With HSE, we obtain for a magnesium atom occupying a silicon lattice site complexed with a vanadium atom occupying a silicon lattice site in 4H-carborundum (4H polytype, charge +1, spin 1, on the hexagonal site of Si and the quasi-cubic site of Si, about Cs symmetry, nucleus: V with 4 C at 1.82 to 1.97 Å, part of the defect, 3.82 Å from the atom with the most spin) (remark: not checked against measurements) a ⁵¹V nuclear quadrupole coupling constant (NQCC) of 2.58 MHz and a nuclear quadrupole coupling asymmetry η of 0.83.